formula & symmetry & method & result \\
\hline
Nb$_{4}$V & #166 & r2SCAN & atomic volume 17.1 Å3/atom \\
AlN$_{2}$Ti$_{3}$ MAX phase & - & SevenNet-l3i5 (machine-learned potential) & bulk modulus B$_{0}$ 194 GPa \\